Calculated properties

crystal, case, theory, remark, result
fcc Cu(111) / 4 atomic planes of W2N (fcc metal with ordered N in half of its octahedral holes)(001) / fcc Cu(111) junction, "written from the bottom layer up, lattice-matched with 10:3:10 surface cells, strains up to 1.4%, close-packed rows misoriented by 14° at the lower interface and 14° at the upper, upper lead a twin of the lower", DFT-r2SCAN, an idealized interface, "Bader charge per area on the lower Cu (positive = electron loss) -1.2 e/nm²; Q_Bader/A of the W2N 2.5 e/nm²; Bader charge transfer per unit area, top Cu (positive when this Cu donates electrons) -1.2 e/nm²"
amorphous Ga2O3, "Ga atom (bonded to 4 O; 3.86 Å from the defect) at an O vacancy (charge 0; the missing O was bonded to 3 Ga; nearest metals Ga at 1.1 Å, Ga at 1.7 Å, Ga at 2.6 Å, Ga at 3.1 Å and Ga at 3.5 Å)", DFT-r2SCAN, not checked against measurements; a learned potential made the glass; with the core hole its sign may differ, "initial-state Ga 1s binding energy relative to the average for gallium in the defect-free film 0.12 eV; Ga 1s BE shift (initial state only, same atom, defective minus pristine) 0.02 eV"
isolated neutral Cl–Hf diatomic system, "different orbitals for different spins, lowest state found", scalar-relativistic r2SCAN, -, expectation value of S² at a separation of 1.3 Å 0.76; expectation value of S² at a separation of 1.4 Å 0.76; expectation value of S² at a separation of 1.5 Å 0.76; expectation value of S² at a separation of 1.6 Å 0.77; expectation value of S² at a separation of 1.8 Å 0.79; expectation value of S² at a separation of 2 Å 0.83
trimethyl(pyrrolidino)silane adsorbed on α-cristobalite SiO2(101) with 4.9 single silanols per nm², "not dissociated, surface concentration 0.61E14 cm-2", HSE06-D3//r2SCAN+rVV10, the same calculation in r2SCAN+rVV10 missed its lab check, "energy of adsorption, negative when adsorption is favorable -1.10 eV"